First-principles data

Calculations on the copper interstitial in CoSi₂ (Fm3̄m, #225) with DFT-r2SCAN (remark: not checked against measurements) yield a formation energy relative to that of Cu's most stable site (extreme Co-rich limit, where a native defect costs no energy) of 0.45 eV, a formation energy relative to that of Cu's most stable site (extreme Si-rich limit, where a native defect costs no energy) of 1.39 eV and a formation energy relative to that of Cu's most stable site (chemical potentials midway between their two extremes) of 0.92 eV.